Computed values

Magnéli phase V5O9 [P-1, triclinic] / r²SCAN+U / computed band-gap energy 0.00 eV [expt.: band gap = 0.2 eV]
ThSiS [I4/mmm, tetragonal] / r²SCAN / computed band-gap energy 0.00 eV
calcium thiocyanate [C2/c, monoclinic] / r²SCAN / computed band-gap energy 3.82 eV
MgCd4Te5 [R3m] / r²SCAN+rVV10 / computed band-gap energy 1.40 eV
vanadium(III) oxyfluoride [Pmn21, orthorhombic] / r²SCAN+U / computed band-gap energy 0.58 eV
Ba2TaN3 [C2/c, monoclinic] / r²SCAN / computed band-gap energy 2.38 eV
Ti6CN2 [P42/mnm, tetragonal] / r²SCAN / computed band-gap energy 0.00 eV
CaCuMg30O32 [P4/mmm, tetragonal] / r²SCAN / computed band-gap energy 1.12 eV